monoclinic hafnium oxide (space group P2_1/c), (Nb_{Hf}–F_{O}) defect complex, charge -1, spin 1/2, on the O site with 3 Hf at a mean 2.08 Å, about C1 symmetry, nucleus: Hf with 7 O at 2.08 to 2.25 Å, 3.21 Å from the atom with the most spin by r2SCAN on HSE06 geometries (remark: this charge is never the stable one) => net spin on the atom (in its Voronoi cell) -0.051 electrons
4H-SiC (space group P63mc), F on C's site next to Si on C's site, 4H polytype, charge 0, spin 1/2, on the quasi-cubic site of C and the quasi-cubic site of C, about C1 symmetry, nucleus: Si with 4 C at 1.85 to 1.90 Å, 2.97 Å from the atom with the most spin by PBEsol on HSE06 geometries => net spin on the atom (in its Voronoi cell) 0.017 electrons
monoclinic zirconia, (Y_{Zr}–F_{O}) defect complex, charge -1, spin 1/2, on the O site with 3 Zr at a mean 2.09 Å, about C1 symmetry, nucleus: F with 2 Zr at 2.18 to 2.24 Å, 1 Y at 2.24 Å and 1 O at 2.51 Å, part of the defect, 2.18 Å from the atom with the most spin by r2SCAN on HSE06 geometries => net spin on the atom (in its Voronoi cell) 0.010 electrons
HZO (HfZrO4) (space group Pc), (F_{O}–Al_{Zr}) defect complex, polar orthorhombic phase, Hf and Zr in alternate (001) planes, charge -1, spin 1/2, on the O site with 1 Hf and 2 Zr at a mean 2.11 Å, about C1 symmetry, nucleus: Hf with 7 O at 2.06 to 2.28 Å, 3.57 Å from the atom with the most spin by r2SCAN on HSE06 geometries => net spin on the atom (in its Voronoi cell) 0.004 electrons